Simulation summary

## Cs₂WF₇ (C2/c, no. 15)
r²SCAN+U results
remark: the magnetic order is undecided
largest atomic magnetic moment: 0.47 μ_B
magnetic polarization J: 0.06 T
min(E_non-FM) − EFM: 0.0 meV per magnetic atom

## BaGeO3 (P212121), interstitial F
r²SCAN, against HSE06's band edges results
donor level below the CBM: 4.69 eV
trap depth of the deepest defect level, relative to the nearest band edge: 1.52 eV
acceptor ionisation energy (EA − EV): 1.52 eV

## Eu₂SiN₃ (Cmce, no. 64)
r2SCAN results
calculated energy gap: 0.00 eV

## In₂GeS (I4̄2d, no. 122)
the study of doping limits (r²SCAN+rVV10, against HSE06's band edges) results
n-type doping limit below the CBM: -0.642 eV
p-type pinning energy relative to the VBM: 0.41 eV

## BaAg2Sn2 (I4/mmm), (103) surface
r2SCAN results
work function φ: 3.62 eV

## Ba₂CuO₂I (P2₁/m, no. 11)
HSE06 results
calculated energy gap: 3.89 eV

## SrCu₉Ge₄ (I4/mcm, no. 140)
r2SCAN results
magnetic moment: 0.00 μB per atom

## Sc₃IrO₆ (R3̄, no. 148)
HSE06 results
calculated smallest direct band-gap energy Eg,dir: 3.87 eV

## TbFeSi (P4/nmm, no. 129)
r2SCAN results
ρ: 7.37 g cm⁻³
energy relative to competing phases: 53 meV atom⁻¹
density of states at the Fermi energy: 0.77 per eV per atom

## Sc₃MgO (Pm3̄m, no. 221)
r²SCAN+rVV10 results
atomic volume: 17.8 Å³/atom

## Nb5V2 (I4/mmm)
r2SCAN results
ρ: 7.91 g cm⁻³
energy relative to competing phases: 56 meV atom⁻¹
cohesive energy Ec: 5.90 eV per atom
density of states at the Fermi energy: 1.11 per eV per atom

## YHf₃N₄ (Cmmm, no. 65), rich: N
r2SCAN results
surface energy of the most stable facet and termination in the N-rich limit: 1.29 J/m²
Φ (lowest-energy face, lowest-energy termination, N-rich limit): 1.85 eV

## Ba24Sc23AlO60 (Pm)
HSE06 results
calculated energy gap: 4.10 eV

## Ba2MgF6 (I4/mmm)
r2SCAN results
atomic volume: 14.8 Å³/atom

## Zr₆C₅O (131) surface (C2/m, no. 12)
BEEF-vdW, on RPBE's structures results
BEEF-vdW-computed energy of adsorption for CO: -1.19 eV

## Ta₂GaC MAX phase
RPBE results
remark: +0.93 eV on another face
difference in energy of adsorption (H minus N) at the GGA-RPBE level: 1.161 eV